Simulation summary

PET-OMat-S+D3(BJ) (machine-learned potential) gives a tellurium dopant on a sulfur site (site 3 of 3) in trigonal ordered WS1.5Se0.5 (space group P3m1) (on 1 of 12 sublattice sites) an energy of substitution of 1.41 eV.

LDA gives the (11-20) trigonal TaWN2 surface (space group P3m1) (thickness t = 6.0 Å) a surface formation energy of 1.66 J/m2.

r²SCAN gives a (111) thin film of PtNi3 (~8 Å thick, outermost Pt replaced by Fe) a work function Φ of 5.10 eV.

r2SCAN+D3(BJ) predicts that the neutral boron self-interstitial in orthorhombic ThRu2B2 (space group Fddd) (30-atom host supercell, chemical potentials taken from the elemental phases) (remark: doubtful: it includes the strain energy of another functional's geometry) has a formation energy of 1.47 eV.

MACE-MPA-0 (machine-learned potential) gives RuSbS (space group P21/c) a heat of formation of -0.44 eV per atom.

r2SCAN+D3(BJ) predicts that monoclinic ordered InSe0.75S0.25 (space group C2/m) has a lattice parameter a of 34.34 angstrom, a unit-cell parameter b of 3.984 angstrom, a lattice parameter c of 6.896 angstrom, a volumetric mass density of 5.229 g/cm3, an average nearest-neighbor distance ⟨d_NN⟩ of 2.599 angstrom and a ∠(a, c) of the conventional cell of 101.4 deg.

AM05 predicts that a neutral phosphorus-site vacancy (next to 1 Al and 3 In) in monoclinic In2Al2P3As (space group Cm) (+0.5% biaxial strain in the (001) plane of the ordered structure, 48-atom supercell) has a calculated largest energy gap near the Fermi level of 0.809 eV and a calculated HOMO-LUMO gap of 0.000 eV.

rev-vdW-DF2 gives an isolated sheet of orthorhombic silicon monophosphide (2-layer) (remark: doubtful) a CBM effective mass of 1.39 m₀.

rev-vdW-DF2 predicts that an isolated sheet of monoclinic TaMoS4 (space group Cm) (1-layer slab) has a work function Φ of 6.16 eV.

GGA-PBE predicts that the (10-10) face of trigonal LuF3 (lutetium(III) fluoride) (space group P-3m1) (thickness t = 13.4 Å) has an IP of 8.90 eV.

GGA-PBEsol gives Cd substituting for Sn in Au2In3Sn (space group R3m) (1 in 4) an average DOS within approximately ±0.4 eV of the Fermi level of 0.343 states/eV per atom.

LAK predicts that the (110) calcium dicarbide-I surface (space group I4/mmm) (thickness t = 13.5 Å) has a CBM depth below vacuum of 3.28 eV.

GGA-PBEsol gives L10 AuCu (space group P4/mmm) an average DOS within approximately ±0.2 eV of the Fermi level of 0.308 states/eV per atom and a Fermi-surface average of v_F of 10.85 10⁵ m/s.

GGA-PBE gives the neutral silicon self-interstitial in trigonal ordered Si0.5Sn0.5 (space group P3m1) (24-atom supercell, Si-rich conditions) (remark: doubtful: it includes the strain energy of another functional's geometry) a formation energy of 3.11 eV.

MACE-MPA-0 (machine-learned potential) predicts that the (110) surface of Hf2CN (space group P4/mmm) (9.1 Å film) has a surface formation energy of 1.77 J/m2.

MACE-MPA-0 (machine-learned potential) gives trigonal Ga4Al3InSb8 (space group P3m1) a second-order elastic constant C44 of 22.05 GPa, an ω_max(Γ) of the simulation cell of 285.7 cm-1 and an E_mix (ref. GaAlSb2 and GaInSb2, both P3m1) of -0.328 meV atom⁻¹.